Relaxed structures from a DFT study of an O vacancy near the interface of HfO2 on In-terminated InP(001)

They can include metastable forms and reference structures, such as a clean host or a free molecule. Learned potentials proposed many of the starting structures, and made any amorphous part.

A periodic cell (H2Hf40In48O90P40), relaxed in r2SCAN:
220
Lattice="11.8136 0 0 0 11.8136 0 -0.8021 0.7051 27.9106" pbc="T T T"
O 1.299 1.654 0.177
In 9.094 5.6 0.209
In 11.654 8.819 0.229
H 9.556 10.498 0.204
In 5.206 9.34 0.309
In 8.723 0.176 0.607
In 11.505 3.12 0.749
In 2.672 0.184 1.156
P 7.093 4.516 1.474
P 1.284 4.872 1.617
P 9.996 7.52 1.623
P 3.94 7.578 1.606
P 4.275 1.958 1.822
P 6.896 10.587 1.758
P 0.984 10.39 1.954
P 9.959 1.726 2.138
In 5.585 6.093 2.97
In 8.429 9.034 3.099
In 2.61 3.384 3.205
In 11.518 6.12 3.187
In 5.552 0.255 3.309
In 8.36 3.245 3.341
In 2.59 8.953 3.317
In 11.439 0.16 3.459
P 6.99 7.538 4.574
P 1.207 1.746 4.658
P 4.157 4.75 4.661
P 9.964 4.702 4.667
P 9.886 10.437 4.71
P 4.031 10.555 4.69
P 6.993 1.695 4.799
P 1.086 7.556 4.769
In 11.436 3.166 6.109
In 5.543 9.048 6.1
In 2.586 0.231 6.194
In 8.49 0.168 6.204
In 5.497 3.2 6.2
In 2.637 6.132 6.197
In 8.479 6.141 6.152
In 11.423 9.056 6.216
P 10.003 1.659 7.605
P 1.091 4.648 7.572
P 7.027 4.639 7.631
P 4.071 7.648 7.644
P 6.992 10.499 7.617
P 1.087 10.576 7.642
P 4.031 1.719 7.659
P 9.947 7.58 7.65
In 8.507 3.122 9.08
In 2.495 3.183 9.1
In 5.542 6.128 9.088
In 11.468 6.117 9.098
In 2.567 9.113 9.141
In 8.483 9.057 9.125
In 5.522 12.007 9.068
In 11.432 12.019 9.173
P 7.027 1.634 10.535
P 10.015 4.587 10.531
P 3.934 4.737 10.493
P 1.045 1.753 10.629
P 7.077 7.509 10.566
P 1.061 7.63 10.588
P 9.974 10.487 10.606
P 4.05 10.604 10.578
In 5.413 3.172 11.794
In 5.569 9.038 11.925
In 8.604 6.035 12.044
In 2.54 6.216 12.114
In 8.477 11.934 12.06
In 2.555 12.106 12.069
In 11.435 3.244 12.171
In 11.391 8.996 12.203
P 6.921 4.573 13.296
P 4.144 1.753 13.469
P 4.061 7.755 13.462
P 7.061 10.351 13.476
P 1.126 10.572 13.473
P 9.824 1.75 13.577
P 1.018 4.812 13.679
P 9.997 7.362 13.7
In 7.673 2.614 14.65
In 2.955 3.572 14.68
In 5.656 6.263 14.673
In 11.166 11.788 14.715
In 5.193 11.501 14.808
In 8.359 8.82 15.043
In 3.052 9.607 15.057
O 10.057 10.111 15.343
In -0.365 6.145 15.534
O 6.826 0.953 15.631
O 4.105 5.189 15.591
O 7.12 7.175 15.922
H 2.01 8.642 16.104
O 7.357 3.357 16.614
O 4.692 10.291 16.611
O 2.636 3.29 16.719
O 10.49 4.689 16.788
O -0.35 11.754 16.802
O 11.261 7.806 16.949
O 1.074 5.742 17.185
Hf 10.68 9.777 17.194
O 8.61 9.005 17.35
Hf 3.407 5.224 17.463
Hf 7.011 1.498 17.56
O 4.97 1.249 17.669
Hf 8.951 3.95 17.715
O 9.13 1.866 17.808
Hf 7.258 7.237 17.949
O 3.06 7.193 17.95
Hf 3.238 2.132 18.243
O 0.576 2.42 18.178
O 4.594 3.785 18.3
Hf 1.014 7.558 18.312
O 0.744 9.558 18.254
Hf 4.91 11.066 18.325
O 6.97 11.4 18.297
Hf 10.952 1.028 18.427
O 5.404 6.227 18.376
Hf 0.227 4.297 18.535
O 7.667 5.239 18.603
O 6.051 8.67 18.579
O 2.928 11.899 18.614
O 9.908 10.931 18.735
O 2.18 4.634 19.084
Hf 8.137 9.931 19.226
O 10.131 3.958 19.304
O 6.758 2.55 19.539
Hf 4.341 7.698 19.471
Hf 5.972 4.521 19.561
O 8.479 7.69 19.552
O 4.025 9.772 19.645
Hf 1.88 10.453 19.709
O 0.442 11.832 19.679
O -0.215 7.112 19.978
O 2.203 8.193 20.024
O 3.331 2.564 20.197
O 10.439 1.517 20.5
O 4.169 5.581 20.53
O 0.346 4.176 20.634
O 5.151 12.065 20.596
O 8.232 11.753 20.744
O 6.763 9.664 20.794
O 9.618 9.544 20.856
Hf 2.318 4.284 21.102
Hf 9.698 7.277 21.157
Hf 10.811 11.393 21.16
Hf 6.914 1.341 21.286
Hf 10.275 3.387 21.304
O 0.569 9.889 21.361
O 6.465 4.931 21.535
O 4.793 7.974 21.497
Hf 4.964 10.179 21.547
O 2.9 11.1 21.537
Hf 3.469 1.273 21.747
O 9.33 5.294 21.682
Hf 1.062 7.794 21.675
O 8.259 2.784 21.983
O 1.959 2.625 22.199
Hf 8.149 10.092 22.226
O 1.859 5.974 22.338
Hf 4.978 6.106 22.388
O 5.11 2.072 22.505
O 8.304 7.982 22.516
O 0.355 12.21 22.549
O 11.149 7.659 22.682
O 6.565 11.421 22.73
O 9.7 11.226 22.881
O -0.601 3.347 23.076
O 3.921 4.487 23.117
Hf 7.884 4.579 23.135
O 2.224 8.733 23.057
Hf 1.587 10.707 23.22
O 4.555 10.133 23.513
O 2.708 0.772 23.721
Hf 0.698 2.04 23.797
O 6.523 6.07 23.844
O 3.998 6.784 24.159
O 6.599 3.258 24.345
O 9.068 5.957 24.286
O 8 9.836 24.288
O -0.11 9.951 24.252
Hf 4.658 2.968 24.404
Hf 2.2 5.635 24.388
Hf 7.995 7.73 24.544
O 9.012 3.437 24.559
O 2.092 3.572 24.609
O 10.8 0.895 24.73
O 0.126 5.916 24.693
Hf 6.185 10.877 24.698
O 5.986 8.45 24.826
Hf 9.873 10.787 24.834
Hf -0.144 8.021 24.887
Hf 3.646 8.794 24.853
O 5.176 0.876 24.963
O 2.365 10.38 25.125
Hf 10.387 4.706 25.227
O 1.903 7.576 25.298
O 7.933 12.016 25.313
O 9.768 8.535 25.374
Hf 7.864 2.143 25.611
Hf 5.457 6.531 25.732
O -0.134 3.228 25.795
Hf 3.326 12.084 25.767
O 1.386 1.215 25.875
O 4.968 4.586 25.933
O 4.735 10.397 26.142
O 3.675 2.39 26.344
O 7.338 6.843 26.388
Hf -0.623 1.2 26.616
Hf 1.805 3.254 26.598
O 2.182 5.214 26.616
O 4.125 7.708 26.664
O 10.675 11.065 26.739
O 9.414 2.047 26.97
O 0.128 8.187 26.992
O 9.771 5.08 27.141
O 6.73 2.264 27.267
In 1.935 7.132 27.512
O 3.07 11.642 27.748
In 5.095 3.456 27.791

A periodic cell (H2Hf40In48O90P40), relaxed in r2SCAN:
220
Lattice="11.8136 0 0 0 11.8136 0 -0.8021 0.7051 27.9106" pbc="T T T"
O 1.283 1.657 0.168
In 9.061 5.619 0.228
In 11.673 8.815 0.222
In 5.193 9.381 0.33
H 9.686 10.521 0.41
In 8.775 0.204 0.64
In 11.543 3.152 0.789
In 2.67 0.212 1.155
P 7.103 4.519 1.514
P 1.332 4.9 1.625
P 10.019 7.525 1.629
P 3.957 7.591 1.602
P 6.919 10.614 1.747
P 4.295 1.954 1.847
P 1.008 10.395 1.958
P 9.994 1.771 2.169
In 5.618 6.134 2.971
In 8.467 9.067 3.082
In 2.66 3.418 3.215
In 11.556 6.144 3.195
In 5.596 0.274 3.327
In 2.641 8.984 3.323
In 8.41 3.296 3.375
In 11.481 0.184 3.457
P 7.036 7.578 4.572
P 1.254 1.775 4.655
P 10.027 4.736 4.711
P 4.201 4.791 4.667
P 9.925 10.465 4.705
P 4.088 10.573 4.722
P 7.044 1.727 4.809
P 1.134 7.582 4.773
In 11.518 3.195 6.141
In 5.619 9.075 6.133
In 8.551 0.207 6.202
In 2.642 0.281 6.195
In 5.569 3.262 6.196
In 2.68 6.162 6.207
In 8.526 6.202 6.157
In 11.471 9.088 6.206
P 10.065 1.688 7.616
P 4.104 1.779 7.638
P 1.169 4.677 7.621
P 7.078 4.712 7.644
P 7.086 10.534 7.64
P 1.135 10.616 7.626
P 10.001 7.627 7.662
P 4.137 7.656 7.66
In 5.628 0.289 9.03
In 2.636 3.241 9.129
In 8.579 3.191 9.059
In 11.49 6.137 9.107
In 5.604 6.173 9.147
In 2.631 9.153 9.098
In 8.589 9.116 9.168
In 11.49 12.04 9.176
P 7.118 1.709 10.512
P 1.114 7.681 10.539
P 4.133 10.665 10.498
P 1.147 1.78 10.573
P 10.056 4.627 10.572
P 4.074 4.737 10.622
P 7.131 7.609 10.593
P 10.088 10.519 10.7
In 5.64 9.181 11.919
In 5.661 3.236 11.986
In 2.61 12.092 11.978
In -0.229 3.274 12.139
In 8.6 6.083 12.074
In 2.565 6.275 12.06
In 8.622 12.107 12.087
In -0.291 8.977 12.258
P 4.062 7.884 13.388
P 4.107 1.739 13.453
P 7.066 4.731 13.55
P 1.361 10.541 13.545
P 7.093 10.54 13.487
P 10.17 1.773 13.609
P 1.055 4.931 13.625
P 10.032 7.407 13.704
In 7.679 2.28 14.148
In 2.895 3.577 14.617
In 5.609 6.405 14.64
In 11.378 11.788 14.757
In 5.55 12.004 14.868
In 8.377 8.921 14.954
In 3.003 9.38 15.127
O 10.158 10.124 15.309
O 4.067 5.215 15.526
In 11.335 6.108 15.562
O 6.812 7.673 15.801
O 6.862 1.437 15.958
O 4.467 10.647 16.146
H 2.121 8.594 16.388
O 2.498 3.216 16.644
O 10.833 4.312 16.618
O -0.298 11.716 16.842
O 11.284 7.797 16.95
O 1.094 5.777 17.104
O 8.62 5.966 17.089
Hf 10.674 9.768 17.198
Hf 3.177 5.15 17.323
O 8.625 9.137 17.322
Hf 9.034 4.108 17.504
O 4.915 1.229 17.724
O 9.091 1.931 17.719
Hf 7.418 7.364 17.746
Hf 7.003 1.672 17.923
O 7.076 3.772 17.956
O 3.241 7.079 17.966
Hf 4.865 10.971 18.102
Hf 3.119 2.027 18.193
O 0.62 2.352 18.251
O 4.363 3.848 18.284
Hf 1.032 7.518 18.34
O 5.924 8.887 18.297
O 0.71 9.513 18.262
O 6.871 11.438 18.316
Hf 10.9 1.031 18.397
Hf 0.196 4.244 18.445
O 2.876 11.782 18.463
O 9.884 10.973 18.748
O 5.952 6.282 18.787
O 2.04 4.798 19.091
O 10.017 4.186 19.173
Hf 8.078 10.012 19.229
Hf 4.525 7.755 19.37
O 8.433 7.744 19.515
Hf 5.804 4.357 19.591
O 4.014 9.792 19.575
Hf 1.841 10.429 19.693
O 0.409 11.821 19.673
O 6.416 2.367 19.881
O -0.235 7.107 19.942
O 2.196 8.192 19.986
O 3.156 2.464 20.127
O 10.351 1.536 20.409
O 0.241 4.089 20.561
O 4.114 5.275 20.617
O 8.142 11.724 20.739
O 5.058 12.026 20.723
O 9.577 9.546 20.842
O 6.697 9.61 20.771
Hf 2.215 4.253 21.057
Hf 9.656 7.281 21.114
Hf 10.754 11.388 21.118
Hf 10.204 3.406 21.232
O 0.504 9.86 21.338
O 4.756 7.86 21.404
Hf 6.83 1.285 21.507
O 6.469 4.888 21.539
Hf 4.899 10.162 21.524
O 2.824 11.061 21.516
O 9.28 5.294 21.647
Hf 1.04 7.778 21.64
Hf 3.392 1.242 21.751
O 8.24 2.756 22.021
O 1.907 2.626 22.204
Hf 8.107 10.044 22.217
O 1.818 5.926 22.308
Hf 4.95 6.024 22.359
O 8.278 7.953 22.501
O 0.284 12.195 22.516
O 5.005 2.056 22.562
O 11.121 7.628 22.641
O 6.532 11.35 22.776
O 9.639 11.216 22.859
O 11.111 3.283 22.992
O 2.175 8.712 23.033
Hf 7.867 4.555 23.133
Hf 1.515 10.681 23.197
O 3.908 4.482 23.28
O 4.513 10.07 23.497
O 2.623 0.72 23.698
Hf 0.61 2.028 23.762
O 6.495 6.042 23.848
O 3.983 6.793 24.126
O -0.171 9.923 24.223
O 6.586 3.187 24.339
O 9.046 5.936 24.271
O 7.994 9.797 24.281
Hf 2.18 5.611 24.362
Hf 4.646 2.943 24.452
Hf 7.98 7.699 24.545
O 8.979 3.434 24.619
O 1.965 3.557 24.583
O 10.733 0.879 24.728
O 0.081 5.888 24.691
Hf 6.146 10.787 24.73
Hf 3.59 8.767 24.847
Hf 9.837 10.769 24.815
Hf -0.174 7.988 24.865
O 5.984 8.462 24.856
O 5.119 0.803 24.976
O 2.3 10.349 25.108
Hf 10.335 4.719 25.286
O 1.867 7.544 25.263
O 7.88 11.96 25.348
O 9.746 8.479 25.383
Hf 7.839 2.1 25.629
Hf 5.43 6.501 25.708
Hf 3.265 12.051 25.745
O -0.215 3.203 25.791
O 1.334 1.194 25.864
O 5.008 4.56 25.999
O 4.658 10.342 26.147
O 3.625 2.384 26.324
O 7.311 6.817 26.387
Hf -0.654 1.178 26.614
Hf 1.757 3.241 26.556
O 2.175 5.194 26.586
O 4.073 7.648 26.644
O 10.65 11.038 26.72
O 9.373 1.993 27.001
O 0.14 8.182 26.977
O 9.759 5.096 27.197
O 6.712 2.246 27.283
In 1.947 7.119 27.489
O 3.047 11.658 27.742
In 5.09 3.442 27.828

A periodic cell (H2Hf40In48O90P40, charge -2), relaxed in r2SCAN:
220
Lattice="11.8136 0 0 0 11.8136 0 -0.8021 0.7051 27.9106" pbc="T T T"
O 1.378 1.585 0.113
In 11.545 8.905 0.24
In 5.227 9.205 0.308
In 9.075 5.487 0.375
In 10.969 3.471 0.516
In 8.582 0.194 0.659
In 2.671 0.141 1.119
P 6.882 4.614 1.569
P 3.842 7.559 1.632
P 9.877 7.631 1.648
P 1.109 4.768 1.676
P 6.811 10.562 1.823
P 4.237 1.924 1.863
P 0.947 10.41 1.978
P 9.928 1.727 2.099
In 5.414 6.092 3.047
In 2.554 3.351 3.197
In 11.421 6.192 3.163
In 8.402 9.088 3.167
In 8.294 3.251 3.265
In 2.532 8.959 3.333
In 11.382 0.188 3.436
In 5.494 0.256 3.366
P 6.922 7.551 4.597
P 1.142 1.752 4.689
P 4.038 4.731 4.738
P 9.897 4.708 4.656
P 6.965 1.723 4.825
P 1.026 7.566 4.803
P 3.981 10.542 4.753
P 9.86 10.487 4.775
In 11.383 3.196 6.111
In 8.42 6.149 6.141
In 5.521 9.045 6.148
In 8.466 0.216 6.233
In 2.532 0.25 6.209
In 5.471 3.231 6.216
In 2.553 6.137 6.24
In 11.383 9.073 6.24
P 1.032 4.648 7.635
P 4.006 1.738 7.668
P 9.985 1.682 7.664
P 6.982 4.68 7.684
P 4.041 7.626 7.692
P 9.903 7.577 7.662
P 6.998 10.508 7.655
P 1.053 10.586 7.681
In 5.527 0.234 9.046
In 2.503 3.206 9.121
In 8.49 3.171 9.1
In 11.402 6.127 9.127
In 2.545 9.113 9.141
In 5.515 6.155 9.183
In 8.495 9.064 9.164
In 11.416 12.021 9.217
P 7.021 1.654 10.536
P 4.06 10.621 10.538
P 1.081 1.744 10.646
P 9.981 4.609 10.585
P 3.945 4.699 10.6
P 1.034 7.643 10.595
P 7.049 7.592 10.648
P 10.008 10.454 10.693
In 5.501 3.165 11.914
In 5.571 9.181 11.987
In 8.5 11.997 12.042
In 2.602 12.077 12.034
In 8.522 6.028 12.096
In 2.484 6.215 12.105
In 11.454 3.232 12.159
In 11.432 8.954 12.303
P 6.965 4.528 13.403
P 4.044 7.794 13.419
P 4.138 1.685 13.535
P 9.889 1.72 13.495
P 1.266 10.571 13.551
P 7.01 10.576 13.564
P 0.991 4.825 13.667
P 9.962 7.345 13.731
In 5.636 6.267 14.614
In 2.89 3.532 14.66
In 11.246 11.856 14.719
In 8.363 8.935 14.968
In 8.292 3.026 15.11
In 2.969 9.39 15.089
In 5.689 12.145 15.086
O 10.199 10.1 15.236
O 4.067 5.165 15.516
In 11.304 6.055 15.631
O 6.85 7.535 15.747
O 7.013 1.537 16.065
O 4.419 10.652 16.084
H 2.111 8.577 16.346
O 2.536 3.191 16.692
O 10.94 4.321 16.767
O -0.244 11.755 16.778
O -0.473 7.782 16.924
O 1.171 5.766 17.096
Hf 10.755 9.768 17.124
O 8.746 6.001 17.229
O 8.654 9.104 17.199
Hf 3.211 5.154 17.343
Hf 9.064 4.121 17.597
Hf 7.45 7.379 17.725
O 4.993 1.176 17.784
O 9.165 1.876 17.891
O 6.859 11.269 17.915
O 3.285 7.099 17.951
Hf 4.862 10.888 18.024
O 7.178 3.743 18.15
Hf 7.136 1.534 18.23
Hf 3.198 1.999 18.232
O 0.776 9.483 18.246
O 0.722 2.294 18.332
O 4.401 3.866 18.299
Hf 1.079 7.477 18.333
O 5.909 8.843 18.266
Hf 10.958 0.997 18.429
Hf 0.292 4.193 18.512
O 9.89 10.96 18.544
O 2.906 11.753 18.477
O 6.01 6.302 18.752
O 2.106 4.877 19.141
Hf 8.105 10.097 19.087
O 10.18 3.996 19.263
Hf 4.55 7.7 19.406
O 8.48 7.873 19.473
Hf 5.834 4.412 19.608
O 4.059 9.764 19.584
Hf 1.918 10.358 19.704
O 0.445 11.724 19.66
O -0.21 7.028 19.879
O 6.233 2.449 19.961
O 2.223 8.15 20.027
O 3.197 2.482 20.149
O 7.821 12.188 20.054
O 10.467 1.445 20.518
O 0.371 4.076 20.649
O 4.198 5.496 20.575
O 6.815 9.768 20.698
O 9.589 9.815 20.757
O 5.048 12.056 20.766
Hf 9.692 7.177 21.027
Hf 2.327 4.308 21.11
Hf 10.302 3.353 21.258
Hf 10.978 11.386 21.253
O 4.871 7.971 21.44
O 0.635 9.835 21.392
Hf 6.827 1.361 21.492
O 6.525 4.954 21.543
Hf 4.977 10.18 21.535
O 9.347 5.253 21.553
O 2.898 11.001 21.553
Hf 1.043 7.706 21.678
Hf 3.448 1.237 21.766
O 8.301 2.77 21.992
Hf 8.196 9.961 22.187
O 2.032 2.672 22.273
O 1.971 5.954 22.324
Hf 5.06 6.121 22.395
O 11.053 7.659 22.431
O 8.339 7.956 22.44
O 5.02 2.108 22.583
O 0.456 12.194 22.598
O 6.639 11.338 22.698
O 9.581 11.353 22.781
O -0.551 3.375 23.053
Hf 7.908 4.571 23.143
O 4.031 4.579 23.225
O 1.91 8.555 23.336
Hf 1.668 10.655 23.265
O 4.554 10.05 23.514
O 2.748 0.708 23.724
Hf 0.805 2.044 23.84
O 6.599 6.083 23.866
O 9.183 5.956 24.089
O 4.112 6.896 24.201
O -0.102 10.06 24.208
O 6.614 3.268 24.349
O 8.133 9.83 24.269
Hf 4.645 3.002 24.468
Hf 2.385 5.687 24.49
O 0.368 6.131 24.472
O 9.04 3.503 24.577
O 2.284 3.585 24.643
Hf 8.209 7.702 24.565
O 10.811 0.926 24.693
Hf 6.265 10.836 24.695
Hf 10.671 4.724 24.831
O 6.176 8.512 24.847
Hf 9.911 10.878 24.77
O 5.199 0.842 24.956
Hf 0.164 8.171 24.984
Hf 3.768 8.791 25.051
O 2.409 10.335 25.184
O 7.949 12.077 25.239
O 9.96 8.489 25.272
Hf 7.91 2.209 25.621
O 0.019 3.129 25.591
O 2.117 7.549 25.658
O 1.443 1.155 25.833
Hf 5.652 6.57 25.768
Hf 3.383 12.07 25.802
O 4.979 4.652 25.973
O 4.815 10.411 26.16
O 3.721 2.37 26.417
O 7.541 6.794 26.379
Hf -0.617 1.283 26.602
Hf 1.825 3.218 26.628
O 2.162 5.175 26.678
O 10.569 5.209 26.663
O 10.614 11.139 26.723
O 4.492 7.835 26.78
O 9.47 2.203 26.961
O 0.167 8.355 27.044
O 6.733 2.329 27.272
In 5.088 3.523 27.84
In 1.62 6.942 27.768
O 3.117 11.576 27.768
H 8.536 11.296 27.886

A periodic cell (H2Hf40In48O90P40, charge -2), relaxed in r2SCAN:
220
Lattice="11.8136 0 0 0 11.8136 0 -0.8021 0.7051 27.9106" pbc="T T T"
O 1.346 1.585 0.25
In 9.143 5.587 0.159
In 11.653 8.835 0.238
In 5.253 9.221 0.205
H 9.724 10.475 0.412
In 8.806 0.169 0.605
In 11.536 3.117 0.687
In 2.737 0.118 1.147
P 7.169 4.504 1.501
P 1.339 4.824 1.621
P 4.009 7.535 1.637
P 10.046 7.47 1.634
P 6.947 10.523 1.675
P 4.324 1.909 1.834
P 1.05 10.342 1.983
P 10.041 1.718 2.146
In 5.654 6.057 2.983
In 8.479 9.006 3.059
In 2.655 3.332 3.203
In 11.577 6.066 3.18
In 5.637 0.188 3.264
In 8.438 3.218 3.346
In 2.656 8.904 3.33
In 11.512 0.135 3.45
P 7.068 7.51 4.577
P 1.277 1.701 4.681
P 4.219 4.697 4.659
P 10.041 4.662 4.693
P 9.952 10.396 4.687
P 4.123 10.503 4.687
P 7.067 1.64 4.779
P 1.153 7.492 4.776
In 11.522 3.13 6.131
In 5.621 8.997 6.113
In 2.677 0.179 6.183
In 5.584 3.161 6.184
In 2.707 6.072 6.207
In 8.552 6.11 6.155
In 11.484 9.006 6.195
In 8.573 11.938 6.191
P 10.084 1.614 7.607
P 4.133 1.666 7.638
P 1.183 4.592 7.615
P 7.1 4.61 7.634
P 7.087 10.45 7.616
P 1.179 10.504 7.615
P 10.025 7.536 7.657
P 4.156 7.577 7.655
In 2.632 3.121 9.113
In 8.592 3.094 9.077
In 5.635 6.089 9.136
In 11.536 6.072 9.121
In 2.636 9.032 9.137
In 8.555 8.999 9.142
In 5.628 11.972 9.057
In 11.548 11.966 9.139
P 7.122 1.591 10.525
P 4.102 4.615 10.542
P 10.069 4.556 10.541
P 4.151 10.54 10.535
P 1.206 1.639 10.6
P 7.12 7.521 10.624
P 1.157 7.562 10.607
P 10.071 10.458 10.562
In 5.617 3.106 11.931
In 5.624 9.08 12.018
In 8.608 11.926 12.032
In -0.263 3.135 12.077
In 8.6 5.967 12.088
In 2.653 6.085 12.088
In 2.717 11.996 12.076
In 11.437 8.973 12.165
P 4.265 1.637 13.532
P 9.962 1.71 13.466
P 7.089 4.444 13.453
P 4.143 7.661 13.464
P 7.153 10.444 13.51
P 1.258 10.488 13.46
P 1.119 4.658 13.573
P 10.055 7.353 13.619
In 2.954 3.414 14.723
In 5.667 6.093 14.705
In 11.345 11.849 14.666
In 2.361 8.713 15
In 8.46 8.805 14.99
In 5.923 12.098 14.985
In 0.335 6.741 15.148
In 8.539 3.069 15.186
O 10.188 10.162 15.193
O 4.017 5.098 15.603
O 7.102 7.136 15.881
O 7.242 1.477 16.014
O 4.667 10.766 15.952
H 2.645 9.423 16.569
O 2.491 3.119 16.758
O -0.459 7.981 16.833
O -0.268 11.863 16.761
O 0.95 5.702 17.114
Hf 10.67 9.89 17.085
O 8.572 9.073 17.165
Hf 3.098 5.163 17.413
O 5.018 1.212 17.714
O 6.916 3.639 17.774
O 2.948 7.173 17.847
Hf 4.792 10.903 17.837
O -0.074 2.834 17.94
Hf 8.828 4.097 17.864
Hf 7.154 7.398 17.865
O 6.784 11.258 17.873
O 10.129 5.73 17.99
O 9.057 2.087 18.056
Hf 7.051 1.516 18.178
Hf 3.32 2.046 18.231
Hf 0.917 7.561 18.288
O 5.803 8.804 18.27
Hf 10.883 1.1 18.395
O 4.315 3.886 18.376
O 5.409 6.322 18.379
O 0.581 9.579 18.362
O 9.708 11.155 18.368
O 2.867 11.819 18.395
Hf -0.003 4.58 18.737
O 7.758 5.608 19.001
Hf 8.061 10.175 19.041
O 1.973 4.911 19.189
Hf 4.221 7.727 19.388
O 8.461 7.986 19.401
Hf 5.901 4.566 19.487
O 3.964 9.816 19.521
O 9.879 4.109 19.646
O 0.417 11.928 19.627
Hf 1.859 10.478 19.652
O 6.245 2.609 19.91
O -0.254 6.884 19.91
Hf 9.474 6.326 19.994
O 2.121 8.21 19.977
O 7.7 12.284 19.969
O 3.009 2.486 20.158
O 10.376 1.507 20.557
O 4.106 5.556 20.561
O 9.479 10.121 20.633
O 6.766 9.824 20.662
O 0.268 4.08 20.757
O 4.98 12.148 20.761
Hf 2.257 4.326 21.129
Hf 10.927 11.481 21.257
Hf 6.755 1.423 21.441
O 4.81 7.993 21.364
O 0.521 9.913 21.365
Hf 4.929 10.24 21.411
Hf 10.225 3.302 21.494
O 6.465 5.014 21.53
O 2.797 11.122 21.493
Hf 0.963 7.817 21.723
Hf 3.363 1.294 21.775
O 9.281 5.232 21.752
O 8.228 2.764 22.093
Hf 8.188 9.918 22.137
O 1.952 2.727 22.338
Hf 4.983 6.152 22.342
O 1.812 5.996 22.369
O 8.187 7.994 22.521
O 4.967 2.161 22.567
O 0.414 12.292 22.622
O 6.727 11.438 22.655
O 9.653 11.248 22.854
O -0.491 7.727 22.961
O 2.275 8.771 22.995
O 3.908 4.579 23.186
Hf 7.844 4.639 23.168
O -0.61 3.444 23.3
Hf 1.607 10.707 23.251
O 4.6 10.199 23.406
O 2.717 0.775 23.759
Hf 0.755 2.081 23.916
O 6.507 6.098 23.882
O 4.025 6.849 24.147
O 9.078 5.966 24.331
O 8.052 9.862 24.281
O -0.074 10.036 24.299
Hf 4.605 3.029 24.429
O 6.548 3.294 24.372
Hf 2.228 5.682 24.406
Hf 8.043 7.767 24.497
O 8.953 3.447 24.606
Hf 6.245 10.883 24.615
O 2.136 3.604 24.714
O 10.824 0.947 24.758
O 0.187 5.919 24.817
O 6 8.524 24.786
Hf 3.714 8.843 24.781
Hf 9.878 10.816 24.813
Hf -0.117 8.056 24.917
O 5.224 0.911 24.951
Hf 10.435 4.676 25.146
O 2.426 10.396 25.12
O 1.959 7.621 25.299
O 7.946 12.024 25.334
O 9.797 8.586 25.416
Hf 7.808 2.153 25.618
Hf 5.486 6.583 25.719
Hf 3.397 12.104 25.77
O 1.418 1.248 25.907
O -0.109 3.27 25.961
O 4.982 4.659 26.008
O 4.799 10.447 26.079
O 3.71 2.399 26.397
O 7.33 6.918 26.407
Hf -0.61 1.201 26.651
Hf 1.843 3.289 26.7
O 2.253 5.243 26.692
O 4.179 7.833 26.667
O 10.688 11.077 26.747
O 9.396 1.996 26.988
O 9.783 5.054 27.116
O 0.196 8.215 27.082
O 6.75 2.273 27.321
In 1.99 7.177 27.51
O 3.127 11.578 27.736
In 5.131 3.486 27.82
